Simulation summary

formula & space group & system & functional & theoretical bandgap [eV] \\
\hline
Au1 Pd2 V1 & P4/mmm & under uniaxial strain of -0.75% in the [100] direction & LDA & 0.00 \\